{"compound": "orthorhombic Si2N2O (disilicon dinitride oxide)", "space_group": "Cmc21", "system": "C_N-B_Si associate, ground-state structure at each charge state q", "method": "r2SCAN", "remark": "the supercell may bias an open shell's anisotropy; not checked against measurements", "lowest eigenvalue of the elastic dipole tensor in charge state -1, with the Fermi level at the VBM (positive for lattice expansion) [eV]": -2.8, "middle principal elastic dipole moment at charge -1, Fermi level at VBM (sign convention: positive expands the crystal) [eV]": -0.9, "P1 in the -1 charge state for EF = Ev (elastic dipole principal values ordered P1 ≥ P2 ≥ P3, positive for dilatation of the crystal) [eV]": 1.2}
{"compound": "bare tetragonal SrTiO3(001), TiO2-ended", "system": "ordered monolayer of the phosphonic acid C18H39O3P (R-PO(OH)2 → RPO3H* + H*, R = octadecyl, H* on a surface anion), packing density 2.2 molecules/nm², 2 per supercell", "method": "rev-vdW-DF2", "remark": "this kind of calculation missed its lab check; such changes were mostly too negative", "vacuum level shift ΔE_vac on coating, excluding band bending [eV]": -0.63}
{"compound": "gaseous PtCl2(CO)2", "system": "name: dicarbonyldichloroplatinum", "method": "binary-encounter-Bethe (BEB) theory on G0W0 levels//ωB97X-D3(BJ)", "remark": "not checked against measurements", "Maxwellian electron-impact ionization rate coefficient at Te = 2 eV [m³/s]": 4.4e-16, "Maxwellian electron-impact ionization rate coefficient at Te = 3 eV [m³/s]": 3.7e-15, "Maxwellian electron-impact ionization rate coefficient at Te = 5 eV [m³/s]": 2.4e-14, "Maxwellian electron-impact ionization rate coefficient at Te = 10 eV [m³/s]": 1.3e-13}
{"compound": "α-cristobalite SiO2(101) slab bearing 4.9 single silanols (≡Si-OH) per square nanometer of surface", "system": "band of the bend of OH bonded to Si (mixed with the symmetric Si-O stretch of OH bonded to Si; the 3rd highest in wavenumber of 3 such; one mode per cell) at the reacting site after the step Si-O-H* + HfCl4 → Si-O-HfCl3* + HCl (earlier: SiCl4 binds at O-H and loses Cl as HCl, then H2O replaces the grafted group's Cl with OH, releasing HCl (three times)), A_cell = 1.6 nm²", "method": "rev-vdW-DF2", "remark": "such values missed their lab check in r2SCAN+rVV10; the product may have lower forms", "harmonic vibrational wavenumber ν̃ [cm⁻¹]": 791}